We ran DFT-PBEsol on Cd substituting for In (next to 2 As and 2 P) in In3Ga2P4As in I-4m2 (1 in 9) (remark: doubtful: it relaxed to a cell whose proportions differ from the given one's by over 8%) and found that its substitution energy is 0.79 eV.
We ran DFT-r2SCAN on a substitutional Co impurity at the Ni site in tetragonal nickel rhodium sulfide NiRh2S4 in I4_1/amd, No. 141 (substituted fraction x = 1/4) and found that its substitution energy is 0.38 eV.